{"compound": "WRu4Al3", "space_group": "I4/mmm", "system": "(100) facet, 6.4 Å thin film", "method": "DFT-HSE06", "near-Fermi-level density of states (DOS, window half-width ≈ 0.2 eV) [states/eV per atom]": 0.391}
{"compound": "Hf5Te4", "space_group": "I4/m", "system": "Li substituting for Hf (Li_Hf) (13-fold site), site fraction 1/15", "method": "DFT-PBEsol", "lattice parameter a [Å]": 10.60, "lattice parameter c [Å]": 3.759, "mean distance between the dopant and its 13 nearest neighbours [Å]": 3.226, "relative change in mean atomic volume [%]": 0.541}